crystal & space group & case & method & remark & result \\
\hline
Sr2HgO2Cl2 & C2/m & +0.5% biaxial strain in the (001) plane & r2SCAN & - & b lattice parameter 3.993 angstrom; lattice parameter c 7.623 angstrom; D_calc 5.113 g cm⁻³; avg. NN distance r_NN 2.436 angstrom \\
Zn-Al compound Zn₃Al & C2/m & biaxially strained by -2% in the (010) plane & r2SCAN & doubtful: the k-mesh, or the interpolation on it, may be too coarse & b lattice parameter 3.021 angstrom; D_calc 6.243 g cm⁻³; longest center-to-vertex distance in the Zn coordination polyhedron 3.021 angstrom; perpendicular strain ε_⊥ along the (010) normal 3.585 % \\
La-Tl-In compound La₆Tl₃In & Pmm2 & - & PBEsol & doubtful & b lattice parameter 8.125 angstrom \\
ordered CdI₁.₅Cl₁.₅ & C2 & - & PBEsol & - & b lattice parameter 6.475 angstrom; D_calc 3.506 g cm⁻³; avg. NN distance r_NN 2.571 angstrom; β (conventional cell) 126.2 degrees; minimum first-shell distance around Cl 2.489 angstrom; longest center-to-vertex distance in the Cl coordination polyhedron 2.560 angstrom \\